Calculated properties

The reaction Hf(NMe2)4 → C8H23HfN4* + H* (by C-H scission; Hf(NMe2)4 = tetrakis(dimethylamido)hafnium) at a full inhibitor layer of trimethoxy(phenyl)silane (bound by SiPh(OMe)3 → SiC9H13O3* + ½ H2; 1.3 per nm²), less one molecule per cell, on bare W(110) (1.48 nm² cell) was studied in r2SCAN+rVV10, where its C–H distance between the reacting atoms in the transition state equals 1.47 angstrom, its H–W distance between the reacting atoms in the transition state equals 2.96 angstrom and its C–W distance between the reacting atoms in the transition state equals 2.91 angstrom.
Within r2SCAN+rVV10, the reaction SiH3(NiPr2) → C6H16NSi* + H* (by C-H scission; SiH3(NiPr2) = (diisopropylamino)silane) at a full inhibitor layer of aniline (bound by aniline → C6H6N* + ½ H2; 5.4 per nm²), less one molecule per cell, on clean (111) surface of copper (lateral cell area: 1.48 nm²) is found to have a C–H distance between the reacting atoms in the transition state of 1.81 angstrom, a H–Cu distance between the reacting atoms in the transition state of 1.98 angstrom and a C–Cu distance between the reacting atoms in the transition state of 2.19 angstrom.
Within r2SCAN+rVV10, the reaction Ta(NMe2)5 → C10H29N5Ta* + H* (by C-H scission; Ta(NMe2)5 = pentakis(dimethylamido)tantalum) at a full inhibitor layer of bis(dimethylamino)dimethylsilane (bound by SiMe2(NMe2)2 → SiC6H17N2* + ½ H2; 1.9 per nm²), less one molecule per cell, on clean (0001) surface of ruthenium (lateral cell area: 1.57 nm²) is found to have a C–H distance between the reacting atoms in the transition state of 1.58 angstrom, a H–Ru distance between the reacting atoms in the transition state of 1.71 angstrom and a C–Ru distance between the reacting atoms in the transition state of 2.38 angstrom.
Within r2SCAN+rVV10, the reaction Hf(NMe2)4 → C8H23HfN4* + H* (by C-H scission; Hf(NMe2)4 = tetrakis(dimethylamido)hafnium) at a full inhibitor layer of aniline (bound by aniline → C6H6N* + ½ H2; 4.3 per nm²), less one molecule per cell, on clean NiAl(110) (lateral cell area: 0.92 nm²) is found to have a C–H distance between the reacting atoms in the transition state of 1.89 angstrom, a H–Al distance between the reacting atoms in the transition state of 2.37 angstrom and a C–Al distance between the reacting atoms in the transition state of 3.14 angstrom.
Within r2SCAN+rVV10, the reaction Ru(tmm)(CO)3 → C7H5O3Ru* + H* (by C-H scission; Ru(tmm)(CO)3 = tricarbonyl(trimethylenemethane)ruthenium) at a full inhibitor layer of 3-hexyne (bound by hexyne → C6H9* + ½ H2; 3.3 per nm²) on clean (110) surface of molybdenum (lateral cell area: 1.54 nm²) is found to have a C–H distance between the reacting atoms in the transition state of 1.54 angstrom, a H–Mo distance between the reacting atoms in the transition state of 1.78 angstrom and a C–Mo distance between the reacting atoms in the transition state of 2.28 angstrom.
Within r2SCAN+rVV10, the reaction Ru(EtCp)2 → C14H17Ru* + H* (by C-H scission, on the surface's metal atoms; Ru(EtCp)2 = bis(ethylcyclopentadienyl)ruthenium) at a full inhibitor layer of acetylacetone (enol) (bound by Hacac → C5H7O2* + ½ H2; 3.4 per nm²), less one molecule per cell, on clean TiN(100) (lateral cell area: 1.78 nm²) (remark: its electronic state is in doubt) is found to have a C–H distance between the reacting atoms in the transition state of 2.20 angstrom, a H–Ti distance between the reacting atoms in the transition state of 1.80 angstrom and a C–Ti distance between the reacting atoms in the transition state of 3.81 angstrom.
The reaction Hf(NMe2)4 → C8H23HfN4* + H* (by C-H scission; Hf(NMe2)4 = tetrakis(dimethylamido)hafnium) at a full inhibitor layer of aniline (bound by aniline → C6H6N* + ½ H2; 2.0 per nm²), less one molecule per cell, on bare Co(0001) (1.47 nm² cell) was studied in r2SCAN+rVV10, where its C–H distance between the reacting atoms in the transition state equals 1.87 angstrom, its H–Co distance between the reacting atoms in the transition state equals 1.77 angstrom and its C–Co distance between the reacting atoms in the transition state equals 3.28 angstrom.
Within r2SCAN+rVV10, the reaction Hf(NMe2)4 → C8H23HfN4* + H* (by C-H scission; Hf(NMe2)4 = tetrakis(dimethylamido)hafnium) at a full inhibitor layer of butylphosphonic acid (bound by BuPO3H2 → PC4H10O3* + H*; 3.8 per nm²), less one molecule per cell, on clean TiSi₂(001) with the C54 structure (lateral cell area: 1.57 nm²) (remark: the slab has a lower form) is found to have a C–H distance between the reacting atoms in the transition state of 1.65 angstrom, a H–Ti distance between the reacting atoms in the transition state of 2.01 angstrom and a C–Si distance between the reacting atoms in the transition state of 4.07 angstrom.